DFT results

Formula, Method, Shortest distance to an Mo atom at the most stable adsorption site [Å], "Adatom height at the lowest-energy site, relative to the outermost atom of the clean surface [Å]", Bader charge in the ground-state adsorption site [e], "abs(ms) of the adatom from Hirshfeld partitioning, lowest-energy adsorption site [μ_B]"
a single W adatom on Mo(110) under 1.5% of biaxial compression, r2SCAN+rVV10, 2.41, 1.83, -0.19, 0.00